{"formula": "Ta5NbC6", "sg": "P-3m1, no. 164", "xc": "DFT-r2SCAN", "density of electronic states g(E) within roughly 0.4 eV on either side of the Fermi level [states/eV per atom]": 0.313}
{"formula": "HfTeSe", "sg": "P-3m1, no. 164", "xc": "DFT-PBE", "density of electronic states g(E) within roughly 0.4 eV on either side of the Fermi level [states/eV per atom]": 0.233}
{"formula": "RhNiCuAl3", "sg": "Cmcm", "xc": "DFT (LDA)", "density of electronic states g(E) within roughly 0.4 eV on either side of the Fermi level [states/eV per atom]": 0.375}
{"formula": "Zr6CN5", "sg": "P2/m, no. 10", "case": "+1.2% [100] uniaxial strain", "xc": "DFT-PBEsol", "density of electronic states g(E) within roughly 0.4 eV on either side of the Fermi level [states/eV per atom]": 0.302, "strain energy [meV/atom]": 1.916, "uniaxial stress (tension positive) [GPa]": 4.540}
{"formula": "Sr4Cd4Pb3Te3", "sg": "Cm, no. 8", "case": "(001)-plane biaxial strain: -1.5%", "xc": "DFT-PBE", "density of electronic states g(E) within roughly 0.4 eV on either side of the Fermi level [states/eV per atom]": 0.310, "strain energy [meV/atom]": 1.948, "avg. in-plane stress (+ = tension) [GPa]": -0.604}
{"formula": "Zr3Mn8Si", "sg": "P3m1, no. 156", "case": "+1.2% [0001] uniaxial strain", "xc": "DFT-PBE", "density of electronic states g(E) within roughly 0.4 eV on either side of the Fermi level [states/eV per atom]": 1.175, "spin polarization near the Fermi level [%]": 2.18, "largest on-site spin moment [Bohr magnetons]": 1.055}
{"formula": "violarite (FeNi2S4)", "sg": "Fd-3m, no. 227", "case": "(110)-plane biaxial strain: -0.5%", "xc": "DFT-PBE", "density of electronic states g(E) within roughly 0.4 eV on either side of the Fermi level [states/eV per atom]": 0.541}
{"formula": "Ti3Mo3Co7", "sg": "R3m, no. 160", "xc": "DFT-PBEsol", "density of electronic states g(E) within roughly 0.4 eV on either side of the Fermi level [states/eV per atom]": 1.343}
{"formula": "Ti4Co7Ge3Si3", "sg": "R3m, no. 160", "xc": "DFT-PBEsol", "remark": "doubtful: the average over energy may be far from the value at the Fermi level itself, and can even change the other way", "density of electronic states g(E) within roughly 0.4 eV on either side of the Fermi level [states/eV per atom]": 0.746}
{"formula": "Ti4NiCu3Al4", "sg": "Pm, no. 6", "case": "(001)-plane biaxial strain: -0.75%", "xc": "DFT-PBE", "density of electronic states g(E) within roughly 0.4 eV on either side of the Fermi level [states/eV per atom]": 0.834, "spin polarization near the Fermi level [%]": 2.91, "largest on-site spin moment [Bohr magnetons]": 0.809, "strain energy [meV/atom]": 1.491, "avg. in-plane stress (+ = tension) [GPa]": -2.039}
{"formula": "PbSi7C4Ge4", "sg": "P3m1, no. 156", "xc": "DFT-PBE", "density of electronic states g(E) within roughly 0.4 eV on either side of the Fermi level [states/eV per atom]": 0.152}
{"formula": "MgCuMn4O8", "sg": "F-43m, no. 216", "xc": "DFT-PBEsol", "remark": "doubtful", "density of electronic states g(E) within roughly 0.4 eV on either side of the Fermi level [states/eV per atom]": 0.480, "spin polarization near the Fermi level [%]": -86.29}
{"formula": "Ba4HfSnNb2O12", "sg": "P4/mmm, no. 123", "xc": "DFT-PBEsol", "remark": "doubtful", "density of electronic states g(E) within roughly 0.4 eV on either side of the Fermi level [states/eV per atom]": 0.234}
{"formula": "rutile VO2", "sg": "P42/mnm", "xc": "DFT-PBEsol", "density of electronic states g(E) within roughly 0.4 eV on either side of the Fermi level [states/eV per atom]": 0.557, "spin polarization near the Fermi level [%]": 77.93, "largest on-site spin moment [Bohr magnetons]": 1.014}
{"formula": "Nb2WMoS8", "sg": "Pmm2", "case": "+3% biaxial strain in the (010) plane, other dimensions held", "xc": "GFN1-xTB (tight binding)", "remark": "doubtful: it relaxed to a cell whose proportions differ from the given one's by over 8%", "density of electronic states g(E) within roughly 0.4 eV on either side of the Fermi level [states/eV per atom]": 0.521, "strain energy [meV/atom]": 17.34, "avg. in-plane stress (+ = tension) [GPa]": 5.050}
{"formula": "NbWMo2S8", "sg": "P3m1, no. 156", "case": "(0001)-plane biaxial strain: +0.75%", "xc": "GFN1-xTB (tight binding)", "remark": "doubtful: the average over energy may be far from the value at the Fermi level itself, and can even change the other way", "density of electronic states g(E) within roughly 0.4 eV on either side of the Fermi level [states/eV per atom]": 0.238}
{"formula": "Hf2ZrNbO8", "sg": "Amm2, no. 38", "case": "shear strain of +4.5% between the [001] and [010] directions", "xc": "DFT-r2SCAN", "remark": "doubtful", "density of electronic states g(E) within roughly 0.4 eV on either side of the Fermi level [states/eV per atom]": 0.299}
{"formula": "Zn3Al2Ge3N8", "sg": "Cmm2, no. 35", "case": "(001)-plane biaxial strain: +2.25%", "xc": "DFT-PBE", "density of electronic states g(E) within roughly 0.4 eV on either side of the Fermi level [states/eV per atom]": 0.020}
{"formula": "TaSi5C6", "sg": "R3", "xc": "GFN1-xTB (tight binding)", "density of electronic states g(E) within roughly 0.4 eV on either side of the Fermi level [states/eV per atom]": 0.345}
{"formula": "SnSiC2", "sg": "P3m1, no. 156", "xc": "DFT-PBEsol", "density of electronic states g(E) within roughly 0.4 eV on either side of the Fermi level [states/eV per atom]": 0.209}
{"formula": "Nb2WCN2", "sg": "Ima2, no. 46", "xc": "DFT-r2SCAN", "density of electronic states g(E) within roughly 0.4 eV on either side of the Fermi level [states/eV per atom]": 0.108}
{"formula": "WMoIrO9", "sg": "P4mm", "case": "at 12 GPa", "xc": "DFT (LDA)", "remark": "doubtful: the average over energy may be far from the value at the Fermi level itself, and can even change the other way", "density of electronic states g(E) within roughly 0.4 eV on either side of the Fermi level [states/eV per atom]": 0.267}
{"formula": "VNb2TaO8", "sg": "P2/m, no. 10", "xc": "DFT (LDA)", "density of electronic states g(E) within roughly 0.4 eV on either side of the Fermi level [states/eV per atom]": 0.512, "spin polarization near the Fermi level [%]": 28.32, "largest on-site spin moment [Bohr magnetons]": 1.797}
{"formula": "Sr2PdAu3Ge4", "sg": "I212121, no. 24", "xc": "LAK", "density of electronic states g(E) within roughly 0.4 eV on either side of the Fermi level [states/eV per atom]": 0.371}
{"formula": "TaNbAl10", "sg": "P312, no. 149", "case": "biaxially strained by +2.25% in the (0001) plane, cell otherwise fixed", "xc": "rev-vdW-DF2", "remark": "doubtful", "density of electronic states g(E) within roughly 0.4 eV on either side of the Fermi level [states/eV per atom]": 0.483}
{"formula": "Ta2NbAl9", "sg": "C2/m, no. 12", "xc": "DFT-PBEsol", "density of electronic states g(E) within roughly 0.4 eV on either side of the Fermi level [states/eV per atom]": 0.169}
{"formula": "MgMn4O8", "sg": "R-3m, no. 166", "xc": "WC", "density of electronic states g(E) within roughly 0.4 eV on either side of the Fermi level [states/eV per atom]": 0.377, "spin polarization near the Fermi level [%]": -90.23, "largest on-site spin moment [Bohr magnetons]": 2.386}
{"formula": "CaMnCo10", "sg": "P6/mmm, no. 191", "xc": "DFT-PBE", "density of electronic states g(E) within roughly 0.4 eV on either side of the Fermi level [states/eV per atom]": 1.237, "spin polarization near the Fermi level [%]": -75.82, "largest on-site spin moment [Bohr magnetons]": 3.889}
{"formula": "Au2CuSn3", "sg": "C2/m, no. 12", "case": "(100)-plane biaxial strain: -3.6%", "xc": "BLYP", "density of electronic states g(E) within roughly 0.4 eV on either side of the Fermi level [states/eV per atom]": 0.408, "strain energy [meV/atom]": 15.57, "avg. in-plane stress (+ = tension) [GPa]": -3.130}
{"formula": "TaMo2N3", "sg": "P-3m1, no. 164", "case": "(10-10)-plane biaxial strain: -0.75%", "xc": "DFT-PBE", "density of electronic states g(E) within roughly 0.4 eV on either side of the Fermi level [states/eV per atom]": 0.410}
{"formula": "ZrVSe4", "sg": "Pc, no. 7", "case": "biaxially strained by +1.6% in the (001) plane, cell otherwise fixed", "xc": "DFT (LDA)", "density of electronic states g(E) within roughly 0.4 eV on either side of the Fermi level [states/eV per atom]": 0.388, "spin polarization near the Fermi level [%]": 72.21, "largest on-site spin moment [Bohr magnetons]": 1.507, "strain energy [meV/atom]": 5.812, "avg. in-plane stress (+ = tension) [GPa]": 2.703}
{"formula": "TiAlNb5Ru7", "sg": "Amm2, no. 38", "case": "+3% [010] uniaxial strain", "xc": "DFT-r2SCAN", "remark": "doubtful: the average over energy may be far from the value at the Fermi level itself, and can even change the other way", "density of electronic states g(E) within roughly 0.4 eV on either side of the Fermi level [states/eV per atom]": 0.715}